Computed values

SevenNet-l3i5 (machine-learned potential) gives PtAu (P4/mmm) an elastic Debye temperature of 188.2 K.

PET-MAD-S 1.6 (machine-learned potential) predicts that Li₅Zn (P6̄2m) has an elastic Debye temperature of 326.0 K.

PW91 gives In₂GaSb₃ (Imm2) (remark: doubtful) an elastic Debye temperature of 205.2 K.

LDA gives InGa₄As₅ (Imm2) an elastic Debye temperature of 317.5 K.

SevenNet-l3i5 (machine-learned potential) gives SnSi2Ge3 (Imm2) an elastic Debye temperature of 294.1 K.

MACE-MPA-0 (machine-learned potential) gives Ga2InAlO6 (Cm) an elastic Debye temperature of 506.6 K.

PBEsol predicts that RbKS3 (Cmc21) has an elastic Debye temperature of 212.2 K.

PET-MAD-S 1.6 (machine-learned potential) predicts that Ga₂AsN (P4̄m2) has an elastic Debye temperature of 405.4 K.

SevenNet-l3i5 (machine-learned potential) gives NaAgBi2O6 (R3) an elastic Debye temperature of 202.2 K.

PBEsol gives HgZnS₂ (P3m1) an elastic Debye temperature of 226.3 K.

PBEsol gives SnGeSi₄ (Imm2) an elastic Debye temperature of 428.6 K.

PET-OMat-S (machine-learned potential) gives Cd₃HgMgSe₅ (Cm) an elastic Debye temperature of 182.0 K.

PET-OMAD-S (machine-learned potential) predicts that KNa3H4 (Pm-3m) has an elastic Debye temperature of 421.4 K.

r²SCAN predicts that TaWSi4 (P-1) has an elastic Debye temperature of 593.0 K.

rigid-ion Morse (force field) predicts that BaSrZrTiO₆ (Pm) (remark: doubtful) has an elastic Debye temperature of 570.9 K.

MACE-MPA-0 (machine-learned potential) gives SrMgO4 (P21/c) an elastic Debye temperature of 441.1 K.

MACE-MPA-0+D3(BJ) (machine-learned potential) predicts that Ga₅AlSb₆ (C222) has an elastic Debye temperature of 238.9 K.

PBE predicts that MgPbSSe (R3m) has an elastic Debye temperature of 257.6 K.

PET-OMAD-S (machine-learned potential) predicts that Ag₂BrCl (P4/mmm) has an elastic Debye temperature of 143.7 K.

MACE-MPA-0 (machine-learned potential) gives Ta3Hf2C5 (Cm) an elastic Debye temperature of 285.9 K.

PET-OMAD-S (machine-learned potential) predicts that SnPbPCl (P2/m) has an elastic Debye temperature of 197.3 K.

GFN1-xTB (tight binding) gives AlInP₂ (P4̄m2) an elastic Debye temperature of 328.2 K.

PET-OMAD-S (machine-learned potential) gives Ti₄CN₃ (Pm3̄m) an elastic Debye temperature of 905.9 K.

SevenNet-0 (machine-learned potential) predicts that TaV2Co6Ni3 (R-3m) has an elastic Debye temperature of 373.8 K.

PBE gives CsKAgGaF₆ (F4̄3m) an elastic Debye temperature of 190.9 K.

SevenNet-0 (machine-learned potential) gives HfZrS₃O (Amm2) an elastic Debye temperature of 339.6 K.

MACE-MPA-0+D3(BJ) (machine-learned potential) predicts that GeHfN₂O (Cm) has an elastic Debye temperature of 348.9 K.

PBEsol gives SnPbS₂ (P4/mmm) an elastic Debye temperature of 253.0 K.

SevenNet-l3i5 (machine-learned potential) predicts that Hf3As2 (C2/m) has an elastic Debye temperature of 253.6 K.

SevenNet-0 (machine-learned potential) predicts that Sc3InGaN5 (R3m) has an elastic Debye temperature of 514.3 K.

PET-MAD-S 1.6 (machine-learned potential) gives L12 Cu3Ag (Pm-3m) an elastic Debye temperature of 308.9 K.

PET-MAD-S 1.6 (machine-learned potential) gives CsKSnCl₆ (F4̄3m) an elastic Debye temperature of 159.7 K.